Calculated properties

We ran HSEsol+SOC on tantalum diselenide (TaSe2) [No. 42] ((010) biaxial strain, ε = -1%) and found that its electronic density of states near the Fermi level (within about 0.2 eV) is 0.487 states/eV per atom and its average Fermi velocity is 3.915 10⁵ m/s. We ran PBEsol on Fe3CoPd4 [P4/mmm] and found that its electronic density of states near the Fermi level (within about 0.2 eV) is 0.821 states/eV per atom, its spin polarization around the Fermi energy is -65.40 % and its maximum local spin moment is 2.875 μB. We ran HSE06 on MgCdPt4Ga2 [Cmmm] and found that its electronic density of states near the Fermi level (within about 0.2 eV) is 0.197 states/eV per atom. When W [Cccm] is calculated with LDA, the electronic density of states near the Fermi level (within about 0.2 eV) is 0.966 states/eV per atom. We ran r²SCAN on AlAsPSb [No. 109] and found that its electronic density of states near the Fermi level (within about 0.2 eV) is 0.307 states/eV per atom. When CTaTi2 [No. 65] is calculated with PBEsol, the electronic density of states near the Fermi level (within about 0.2 eV) is 0.760 states/eV per atom and the average Fermi velocity is 2.584 10⁵ m/s. We ran PBEsol on HfNiSi4Zr2 [No. 6] ((010) biaxial strain, ε = -2.25%) and found that its electronic density of states near the Fermi level (within about 0.2 eV) is 0.490 states/eV per atom, its ΔE vs. the undeformed cell is 10.53 meV/atom and its avg. in-plane stress (+ = tension) is -4.745 GPa. When MnNiSSe [No. 25] is calculated with HSE06, the electronic density of states near the Fermi level (within about 0.2 eV) is 0.251 states/eV per atom and the average Fermi velocity is 6.997 10⁵ m/s. We ran MS-PBEl on InScPt2Ga2 [P-3m1] (at 2.5 GPa) (remark: doubtful: the cell may not be fully relaxed) and found that its electronic density of states near the Fermi level (within about 0.2 eV) is 0.405 states/eV per atom. We ran BEEF-vdW on MoSSe5Sn2 [No. 156] and found that its electronic density of states near the Fermi level (within about 0.2 eV) is 0.291 states/eV per atom. We ran r²SCAN+rVV10 on Cr3Nb7 [No. 12] and found that its electronic density of states near the Fermi level (within about 0.2 eV) is 1.003 states/eV per atom. We ran r²SCAN on UCo5Si3 [P4/mmm] (+0.75% biaxial strain in the (001) plane) (remark: doubtful: the cell isn't fully relaxed) and found that its electronic density of states near the Fermi level (within about 0.2 eV) is 0.480 states/eV per atom, its spin polarization around the Fermi energy is -2.70 %, its maximum local spin moment is 2.162 μB, its ΔE vs. the undeformed cell is 3.740 meV/atom and its avg. in-plane stress (+ = tension) is 1.442 GPa. We ran r²SCAN-L on D022 vanadium trialuminide (applied [100]–[001] shear of +2.4%) and found that its electronic density of states near the Fermi level (within about 0.2 eV) is 0.232 states/eV per atom, its average Fermi velocity is 1.982 10⁵ m/s, its ΔE vs. the undeformed cell is 2.852 meV/atom and its shearing stress is 2.736 GPa. When NbRu3VW [No. 99] is calculated with optB88-vdW, the electronic density of states near the Fermi level (within about 0.2 eV) is 0.966 states/eV per atom. We ran r²SCAN on lithium disulfide (LiS) [No. 216] and found that its electronic density of states near the Fermi level (within about 0.2 eV) is 1.464 states/eV per atom, its average Fermi velocity is 2.751 10⁵ m/s and its total-energy difference E − E_P63/mmc is 716.4 meV/atom. When copper(I) telluride (Cu2Te) [No. 63] ((010) biaxial strain, ε = +1%) is calculated with r²SCAN+D4+SOC, the electronic density of states near the Fermi level (within about 0.2 eV) is 0.409 states/eV per atom, the ΔE vs. the undeformed cell is 0.548 meV/atom and the avg. in-plane stress (+ = tension) is 0.399 GPa. We ran rMGGAC on CFe2SnW [No. 123] (keeping the Fe2CrCSn lattice) and found that its electronic density of states near the Fermi level (within about 0.2 eV) is 0.499 states/eV per atom, its spin polarization around the Fermi energy is -68.27 % and its maximum local spin moment is 2.206 μB. When sudovikovite (platinum diselenide) is calculated with r²SCAN+D3(BJ), the electronic density of states near the Fermi level (within about 0.2 eV) is 0.161 states/eV per atom and the average Fermi velocity is 3.409 10⁵ m/s. When HfSSe3Sn [No. 8] is calculated with optPBE-vdW, the electronic density of states near the Fermi level (within about 0.2 eV) is 0.221 states/eV per atom. When AgCu3Rh2 [No. 123] is calculated with AM05, the electronic density of states near the Fermi level (within about 0.2 eV) is 1.197 states/eV per atom, the spin polarization around the Fermi energy is -16.96 % and the maximum local spin moment is 0.384 μB. When NbW2Mo4 [C2/m] (at 16 GPa) is calculated with r²SCAN, the electronic density of states near the Fermi level (within about 0.2 eV) is 0.444 states/eV per atom. When MnNi3Sc2 [No. 65] (-0.8% axial strain in the [001] direction) is calculated with LDA, the electronic density of states near the Fermi level (within about 0.2 eV) is 0.730 states/eV per atom, the spin polarization around the Fermi energy is -22.04 % and the maximum local spin moment is 3.243 μB. When Cr5Ta3 [No. 65] is calculated with optB88-vdW, the electronic density of states near the Fermi level (within about 0.2 eV) is 0.642 states/eV per atom. We ran rVV10+SOC on MnSe4Si [No. 12] and found that its electronic density of states near the Fermi level (within about 0.2 eV) is 0.248 states/eV per atom, its maximum local spin moment is 2.822 μB and its max. abs. orbital moment on a single atom is 0.036 μB. When FeGe2Mg6 [No. 189] ((11-20) biaxial strain, ε = -3%) is calculated with PBEsol, the electronic density of states near the Fermi level (within about 0.2 eV) is 0.345 states/eV per atom, the spin polarization around the Fermi energy is -6.17 %, the maximum local spin moment is 1.803 μB, the ΔE vs. the undeformed cell is 14.04 meV/atom and the avg. in-plane stress (+ = tension) is -4.357 GPa. When Ni7GaAs2 [I4/mmm] (+1% biaxial strain in the (001) plane) is calculated with r²SCAN, the electronic density of states near the Fermi level (within about 0.2 eV) is 0.481 states/eV per atom, the ΔE vs. the undeformed cell is 1.405 meV/atom and the avg. in-plane stress (+ = tension) is 1.365 GPa. We ran r²SCAN on Ag6Au2Bi [No. 71] (P = 3 GPa) (remark: doubtful: the k-mesh, or the interpolation on it, may be too coarse) and found that its electronic density of states near the Fermi level (within about 0.2 eV) is 0.237 states/eV per atom. We ran r²SCAN on Al2FeTa6 [No. 189] and found that its electronic density of states near the Fermi level (within about 0.2 eV) is 0.608 states/eV per atom. When KB6 [Pm-3m] is calculated with r²SCAN, the electronic density of states near the Fermi level (within about 0.2 eV) is 0.203 states/eV per atom, the isotropic shear modulus μ (Hill approximation) is 114.3 GPa, the E_VRH is 269.4 GPa, the elastic stiffness c11 is 367.4 GPa, the elastic stiffness c12 is 25.89 GPa and the elastic stiffness c44 is 86.85 GPa. We ran r²SCAN on AgBaMg2Si [No. 107] ((001) biaxial strain, ε∥ = +3%, ε⊥ = 0) (remark: doubtful: the average over energy may be far from the value at the Fermi level itself, and can even change the other way) and found that its electronic density of states near the Fermi level (within about 0.2 eV) is 0.431 states/eV per atom. When Cu3O4Sr [No. 65] is calculated with WC, the electronic density of states near the Fermi level (within about 0.2 eV) is 0.384 states/eV per atom and the maximum local spin moment is 0.025 μB. We ran LDA on PdSi2Ti [No. 123] ((001) biaxial strain, ε∥ = +2%, ε⊥ = 0) and found that its electronic density of states near the Fermi level (within about 0.2 eV) is 0.491 states/eV per atom, its average Fermi velocity is 4.204 10⁵ m/s, its ΔE vs. the undeformed cell is 12.29 meV/atom and its avg. in-plane stress (+ = tension) is 6.936 GPa.